amorphous indium gallium zinc oxide with an atomic ratio of In:Ga:Zn = 2:2:1, In atom (with a share of the trapped electrons; neighbours O at 2.30, 2.31, 2.53 and 2.61 Å; nearest metal In at 2.99 Å; 3.05 Å from the defect) at interstitial H (charge -1; as a hydroxyl; nearest metals Ga at 2.4 Å, In at 2.4 Å, Zn at 2.5 Å, Zn at 2.7 Å and In at 3.1 Å) by HSE06 on r²SCAN geometries (remark: such values missed their lab check, which had only other elements; a learned potential made the glass; metals trap two of the electrons, and in HSE06 such forms are almost never as stable as charge +1; includes a lasting rearrangement of the glass) => quadrupole coupling constant C_Q of ¹¹⁵In 175 MHz, electric field gradient asymmetry parameter 0.56
the reaction CHC* → CH* + C* on Si-terminated TaSi2(10-12) by optB88-vdW//rev-vdW-DF2 (remark: not checked against measurements; the surface itself rearranges) => reaction energy E_rxn, non-interacting separate adsorbates 0.39 eV